Calculated properties

DFT (PBEsol) run on BiGeSbTe4 in I-4m2 finished: volume = 31.7 Å3/atom
PBE+D3(BJ) run on MoSTe in P6_3mc finished: bulk modulus B0 = 59 GPa
GFN1-xTB (tight binding) run on Pb4SnTe5 (lead tin telluride) in I4/mmm (remark: without LO-TO splitting) finished: highest-frequency Γ mode without LO–TO splitting = 184 cm^-1
DFT (PBE) run on In2NP in P3m1 finished: crystal density = 5.431 g/cc, average distance from each atom to its closest neighbor = 2.296 Å, unit cell dimension a = 3.878 Å, lattice parameter c = 6.447 Å, mean radius of the first coordination shell around the indium site = 2.344 Å
AM05 run on BaPbZr2O6 (barium lead zirconium oxide) in Amm2, (001) biaxial strain, ε = +3% finished: electron effective mass = 0.75 m0
LDA+U run on FeOCl-type titanium nitride bromide, (001) biaxial strain, ε = +1.5% (remark: doubtful) finished: electron effective mass = 0.40 m0
GFN1-xTB (tight binding) run on titanium carbide (TiC) in P3m1 (remark: doubtful: it relaxed to a cell whose proportions differ from the given one's by over 8%; without LO-TO splitting) finished: highest-frequency Γ mode without LO–TO splitting = 1203 cm^-1
rVV10 run on GeInGa3Te7 in P3m1, at the lattice parameters of GeBiGa3Te7 finished: electronic density of states near the Fermi level (within about 0.4 eV) = 0.497 states/eV per atom
SCAN run on CsBiNb2O7 (cesium bismuth niobium oxide) in P4/mmm (remark: doubtful: it includes the strain energy of another functional's geometry) finished: formation enthalpy = -2.46 eV atom⁻¹
WC run on intermetallic CoPtNi6 in P4/mmm finished: net magnetization = 0.75 Bohr magnetons per atom
HSE06@PBE run on ilmenite CdSnO3 in R-3, -0.5% biaxial strain in the (0001) plane finished: theoretical minimum direct band gap = 2.783 eV; vs experimental value: unstrained CdSnO3 (ilmenite, R-3): band gap 3.07 eV
DFT-LDA run on Ag5CuIn2 in Pmm2, +1.8% shear strain between [100] and [001] finished: electronic density of states near the Fermi level (within about 0.2 eV) = 0.331 states/eV per atom
DFT-LDA run on Ga3Sc2InN6 in P3m1 finished: hole effective mass (harmonic mean over directions) = 0.608 m0
DFT-LDA run on ordered InTe0.5S0.5 in P2_1/m finished: formation enthalpy = -0.35 eV atom⁻¹
DFT (r2SCAN) run on ordered Ga0.5Al0.5As in Pmc2_1 finished: crystal density = 4.485 g/cc, average distance from each atom to its closest neighbor = 2.452 Å, unit cell dimension a = 4.001 Å, cell length b = 6.924 Å, lattice parameter c = 6.591 Å, average of the 4 shortest interatomic distances from the As site = 2.457 Å
DFT (PBEsol) run on zinc-blende hafnium nitride, ε_biax = +2.4% in the (001) plane, all other strains zero finished: electronic density of states near the Fermi level (within about 0.2 eV) = 0.336 states/eV per atom, average vF = 7.258 10⁵ m/s, energy relative to the unstrained structure = 22.02 meV/atom, average in-plane stress (tensile positive) = 10.16 GPa